SiMe2Cl2 adsorbed on α-cristobalite SiO2(101) with 4.9 single silanols per nm², coverage 0.61 per nm², intact | r²SCAN+rVV10 (remark: this method missed its lab check) | binding energy to the surface (negative if bound) -0.53 eV
Cl-terminated m-HfO2(-111) (9.2 Cl nm⁻²), reaction HfBr3* + Cl* + HBr(g) → HfBr4* + HCl(g) at a top Hf atom (originally bonded to 4 O and 3 Cl), 1.31 nm² cell | RPBE//r²SCAN+rVV10 (remark: not checked against measurements; includes the strain of a crowded layer; may include a rearrangement of the surface) | reaction energy of the ligand uptake step -0.19 eV
low-density a-InGaZnO4 (ρ = 5.53 g/cm³), In atom (neighbours O at 2.07, 2.10, 2.15, 2.16, 2.23 and 2.53 Å; nearest metal Ga at 2.96 Å; 4.64 Å from the defect) at an O vacancy (charge +1; the missing O was bonded to 2 In and 1 Ga; nearest metals In at 1.9 Å, In at 2.2 Å, Ga at 2.9 Å, Ga at 3.2 Å and Zn at 3.2 Å) | HSE06 on r²SCAN geometries (remark: not checked against measurements; a learned potential made the glass; this method's Ga and In couplings were 30 to 70% too small in two measured radicals; the isotropic part lacks core polarization; this form is never the stable one in HSE06) | isotropic hyperfine parameter a for In-115 66.5 MHz | smallest-magnitude eigenvalue of the In-115 hyperfine matrix 63.9 MHz | intermediate-magnitude principal value of the ¹¹⁵In hyperfine tensor 64.4 MHz | principal value of A(¹¹⁵In) with the largest magnitude 71.3 MHz
F_O defect in a-In-Ga-Zn-O with a cation ratio of In:Ga:Zn = 3:2:1, at an O site originally bonded to Ga at 1.97 Å, In at 2.12 Å, In at 2.19 Å, In at 2.22 Å | DD-PBE0 (remark: a learned potential made the glass; not checked against measurements; one site in one model) | (1+/1−) transition level below the conduction band -1.06 eV
diamond cubic Si, Zn_Si-Fe_i pair, charge 0, spin 2, about Cs symmetry, nucleus: Si with 4 Si at 2.36 to 2.40 Å and 1 Fe at 2.91 Å, 2.91 Å from the atom with the most spin, mean of 2 alike | DD-PBE0 on HSE06 geometries (remark: the isotropic part lacks core polarization) | Fermi-contact hyperfine coupling a for silicon-29 -6.42 MHz | ²⁹Si anisotropic hyperfine parameter b (with A∥ = a + 2b) -0.51 MHz
reaction Ru(CH2CHCHCH2)(CO)3* + O* → Ru(CO)3* + CH2CHCHCH2O* on the Ru(0001) surface | rev-vdW-DF2 (remark: this method puts whole depositions too far uphill) | ΔE of reaction with adsorbates at infinite separation 0.88 eV
cubic Y2O3 (Ia-3), N_O, charge 0, spin 1/2, about C1 symmetry, nucleus: N with 4 Y at 2.29 to 2.42 Å, part of the defect and with the most spin | HSE | p-orbital spin population in the atom's PAW sphere 0.517 electrons
a-Si3N4 with 4.3 NH2/nm² and 4.3 NH/nm², reaction [C2F3O2]* + MoCl5 → Cl* + [C2F3O2]MoCl4 at a full inhibitor layer of CF3COOH (bound by CF3COOH + NH2* → C2O2F3* + NH3; 3.4 per nm²), less one molecule per cell,, 1.16 nm² cell, gas at 10 Pa | transition-state theory on optB88-vdW//r²SCAN+rVV10 (remark: not checked against measurements; its edge-sharing tetrahedra may be unusually reactive; one patch of a glass that a learned potential made; the slab has a lower form; with estimated vibrations) | lg(k/s⁻¹) for the reaction starting from the adsorbed state, 400 °C -5.0